compound & system & theory & remark & H binding energy (positive if bound) relative to interstitial H 4.8 Å into amorphous Al2O3, Fermi level at mid-gap of Al0.25Ga0.75N [eV] \\
\hline
(V_O + H) near the interface of Al0.25Ga0.75N(0001) with overlying Al2O3 & depth 0.8 Å in a-Al2O3 from interface 1 with the Ga face (0001) of Al0.25Ga0.75N & DFT (r2SCAN) & one site in one model; a nearby site is lower; a lower state of another sort isn't counted; a lower structure may be missing; not checked against measurements & 0.30 \\